Simulation summary

orthorhombic Rb2ZrS3 [Cmcm, No. 63] was studied in r2SCAN+rVV10, under hydrostatic pressure, where its bulk modulus from hydrostatic compression equals 26 GPa.
Within r2SCAN+D4, trigonal W2MoSe4S2 [P3m1, No. 156] is found to have an electron effective mass m* of 0.43 m_0.
Within DFT-r2SCAN, monoclinic MgSb2O4 [P21/c, No. 14] is found to have an electron effective mass m* of 0.92 m_0.
Within DFT-r2SCAN, Pa3Ni6Ga5 [Immm] is found to have a formation energy per atom of -0.5 eV/atom.
Within DFT-r2SCAN, monoclinic Li2YSbS4 [C2, No. 5] is found to have a ρ of 3.54 g/cm³, an E_hull (compound itself excluded from the hull) of 10 meV/atom and an energy of cohesion of 4.14 eV/atom.
tetragonal Mo5NiGe2 [I4/mcm, No. 140] was studied in DFT-r2SCAN, where its cell volume per atom equals 15 A^3/atom.
hexagonal SrAu2 [P6/mmm, No. 191] (wavelength: 633, thickness: 10) was studied in PBEsol, for the best-conducting or the mean polarisation, where its lowest plasmon energy (best-conducting or mean polarization) equals 2.62 eV.
cubic MgZr2Tl [Fm-3m, No. 225] was studied in DFT-r2SCAN, where its formation energy per atom equals 0.0 eV/atom.
Within DFT-r2SCAN, tetragonal TiPd3 [I4/mmm, No. 139] is found to have an electrical resistivity of a square nanowire 8 nm wide at 300 K (r2SCAN) of 28.7 μΩ-cm.
Within r2SCAN+rVV10, γ-CuBe is found to have an energy width ΔE of the transparent range above the lowest plasmon resonance of 0.00 eV, a spectral width of the hyperbolic region of 0.00 eV, a chroma in the L*a*b* color space of 9, a CIELAB lightness of 98, a red–green coordinate a* of -3 and a b* (yellowness/blueness) of 9.
Within DFT-r2SCAN, cubic NaRaCoH6 [F-43m, No. 216] is found to have a total (electronic + ionic) dielectric constant of 11.
AlICl4 [C2] was studied in DFT-HSE06, where its theoretical electronic band gap equals 3.0 eV.
Within r2SCAN+rVV10, corundum-type Ti2O3 [R-3c] is found to have a titanium quadrupole asymmetry parameter of 0.00 and a ⁴⁹Ti quadrupole coupling constant of 16.70 MHz.
tetragonal Pd2HfTe2 [I-42d, No. 122] was studied in r2SCAN+rVV10, where its theoretical electronic band gap equals 0.2 eV.
tetragonal LiBF4 [I41/amd, No. 141] was studied in DFT-r2SCAN, where its position of the strongest Raman peak above 50 cm⁻¹ equals 782 cm^-1, its differential Raman cross-section per unit volume of the most intense peak above 50 cm⁻¹ equals 12.1 10⁻⁹ per cm and steradian, its Raman efficiency summed over all non-longitudinal modes above 50 cm⁻¹ equals 20.5 10⁻⁹ per cm and steradian, its area of the dominant Raman line normalised to that of the whole spectrum equals 59 % and its maximum phonon frequency ω_max at the Gamma point (no NAC) equals 1094 cm^-1.
monoclinic LiBeB2N3 [C2, No. 5] was studied in DFT-PBE, where its cell volume per atom equals 10 A^3/atom.
rhombohedral CuTaBr3Cl3 [R3, No. 146] was studied in r2SCAN+D4, where its formation energy per atom equals -1.1 eV/atom.
trigonal CsSnP [P3m1, No. 156] was studied in optB88-vdW, where its theoretical electronic band gap equals 0.5 eV.
tetragonal Cs2InF5 [P4/mmm, No. 123] was studied in DFT-r2SCAN, where its formation energy per atom equals -3.0 eV/atom.
Experiment gives V3B4 (orthorhombic, Immm) a density of 5.43 g/cm³ (theoretical density). V3B4 [P-4m2] was studied in DFT-r2SCAN, where its ρ equals 5.52 g/cm³, its energy of cohesion equals 6.42 eV/atom and its total density of states (TDOS) at E_F equals 0.301 per eV per atom.
Within DFT-r2SCAN, Ba2Y6Mg7 [I4/mmm] is found to have a largest site-resolved magnetic moment of 0.18 Bohr magnetons, a saturation magnetization of 0.04 T, a modulus of the electron spin polarization P(E_F) of 1 % and an energy of the lowest non-ferromagnetic order relative to the ferromagnetic state of 7.2 meV per magnetic atom.
rhombohedral Na5MgSnSb [R3m, No. 160] was studied in r2SCAN+rVV10 with independent particles and r2SCAN+rVV10's gap, where absorption reaches 1 per μm (remark: by direct transitions alone, 0.49 eV above the indirect gap), where its photon energy at which the absorption coefficient reaches 1 μm⁻¹ equals 0.84 eV.
tetragonal BeP2O4F4 [I-42d, No. 122] was studied in DFT-r2SCAN, where its cell volume per atom equals 15 A^3/atom.
Within r2SCAN+rVV10, tetragonal BiHgI5 [P4/n, No. 85] is found to have an E_hull (compound itself excluded from the hull) of 55 meV/atom.